Simulation summary

r2SCAN ΔSCF on r2SCAN+rVV10 geometries gives a surface Hf atom (bonded to 6 O, and to O of the adsorbate; 1.8 Å below the adsorbate-free surface's top heavy atom; one of 2 alike) beside reacted acetylacetone (enol) (split into C5H7O2 (on Hf) and H (on O)) on hydroxylated m-HfO2(-111) slab with 2.3 singly coordinated and 2.3 bridge-bonded OH groups per nm² of surface (θ = 0.76 nm⁻²) (remark: its lab check passed, but had no case like this; its calibration, in a metal, may not carry over; other products may be lower; less sure for a transition metal in a compound) a core-level Hf 4f7/2 binding energy (from the vacuum level of the adsorbate-free surface, calibrated to one measured line) of 21.45 eV.